{"compound": "the fifth transition state in the aqueous cleavage of the Si-N bond of Si(NH2)3-N(SiH3)2 (a cluster model of silicon nitride) by HF with HCl", "system": "3 further explicit waters, etchant at 1 mol/L, its parts already together, associative path; at this point: 2 H transfers", "method": "B3LYP-D4/C-PCM", "Si-N distance (bond to the leaving group) [Å]": 2.007, "magnitude of the imaginary frequency [cm-1]": 978}
{"compound": "third intermediate in the aqueous cleavage of the Si-N bond of SiF2-NH in the ring SiF2NH(SiH2NH)2 (a cluster model of silicon nitride) by acid hydrolysis with H3O⁺", "system": "3 further explicit waters, etchant at 1 mol/L, associative path; at this point: adduct", "method": "B3LYP-D4/C-PCM", "Si-N distance (bond to the leaving group) [Å]": 1.989, "Si-O distance (new bond) [Å]": 1.688, "angle between the new bond and the bond to the leaving group [degrees]": 86}
{"compound": "second transition state in the aqueous cleavage of the Si-N bond of Si(NHSiH3)(NH2)2-NH2 (a cluster model of silicon nitride) by water", "system": "3 further explicit waters, in pure water, associative path; at this point: H transfer", "method": "B3LYP-D4/C-PCM", "Si-N distance (bond to the leaving group) [Å]": 1.833, "magnitude of the imaginary frequency [cm-1]": 652}
{"compound": "gaseous Si(NiPr2)⁻", "system": "triplet, anion of: (diisopropylamido)silicon", "method": "ωB97X-D3(BJ)", "remark": "a ground state's spin is unsure; more diffuse functions might bind the anion more", "Si-N distance [Å]": 1.813}
{"compound": "silicon nitride cluster model Si(NH₂)F₂-N(SiH₃)₂ at the first transition state of its H₃PO₄-facilitated Si–N hydrolysis in water", "system": "3 further explicit waters, etchant at 1 mol/L, associative path; at this point: Si-O forms", "method": "B3LYP-D4/C-PCM", "Si-N distance (bond to the leaving group) [Å]": 1.707, "magnitude of the imaginary frequency [cm-1]": 67, "Si-O distance (forming bond) [Å]": 2.481, "angle between the forming bond and the bond to the leaving group [degrees]": 81}
{"compound": "the third transition state in the aqueous cleavage of the Si-N bond of Si(NH2)2(OH)-NHSiH3 (a cluster model of silicon nitride) by water (helped by ethylenediamine)", "system": "3 further explicit waters, etchant at 1 mol/L, associative path; at this point: 2 H transfers", "method": "B3LYP-D4/C-PCM", "Si-N distance (bond to the leaving group) [Å]": 1.905, "magnitude of the imaginary frequency [cm-1]": 899}
{"compound": "transition state of the gas-phase reaction Si(CH3)3(N(CH3)2) + Si(OCH3)(OSiH3)3 → Si(CH3)3(OCH3) + Si(OSiH3)3(N(CH3)2)", "system": "singlet path; second reactant: a molecular model of a methoxy group; surface modeled: silica", "method": "ωB97X-D3(BJ)", "Si-N distance (breaking bond) [Å]": 2.04, "Si-N Mayer bond order (breaking bond)": 0.61, "Si-O distance (breaking bond) [Å]": 1.85, "Si-O Mayer bond order (breaking bond)": 0.69, "Si-O distance (forming bond) [Å]": 1.88, "Si-O Mayer bond order (forming bond)": 0.61}
{"compound": "the fourth transition state in the aqueous cleavage of the Si-N bond of Si(NH2)2F-NHSiH3 (a cluster model of silicon nitride) by water", "system": "2 further explicit waters, in pure water, associative path; at this point: H transfer", "method": "B3LYP-D4/C-PCM", "Si-N distance (bond to the leaving group) [Å]": 2.004, "magnitude of the imaginary frequency [cm-1]": 664}